Computed values

Rb3NaAg2As2 [#6] / r2SCAN+rVV10 / density-of-states mass of conduction electrons 0.33 m_e / NC (300 K) 4.7e+18 cm^-3 / CB1–CB2 separation 0.34 eV / hole eff. mass 3.2 m_e / hole DOS mass mdh 3.6 m_e / VB effective density of states at 300 K 1.7e+20 cm^-3
CoTiF6 [#12] / r2SCAN+U / density-of-states mass of conduction electrons 10 m_e / NC (300 K) 8e+20 cm^-3 / E(next same-spin CB) − E(lowest CB) 0.03 eV / hole eff. mass 17 m_e / hole DOS mass mdh 14 m_e / VB effective density of states at 300 K 1.3e+21 cm^-3
K2Ni3S4 [#69] / DFT (r2SCAN) / density-of-states mass of conduction electrons 2.2 m_e / NC (300 K) 8.1e+19 cm^-3 / CB1–CB2 separation 0.38 eV / hole eff. mass 2.4 m_e / hole DOS mass mdh 5.6 m_e / VB effective density of states at 300 K 3.3e+20 cm^-3
Ca2NiMnCm2O8 [#8] / r2SCAN+U / density-of-states mass of conduction electrons 8.6 m_e / NC (300 K) 6.4e+20 cm^-3 / E(next same-spin CB) − E(lowest CB) 0.46 eV / hole eff. mass 0.95 m_e / hole DOS mass mdh 1.7 m_e / VB effective density of states at 300 K 5.7e+19 cm^-3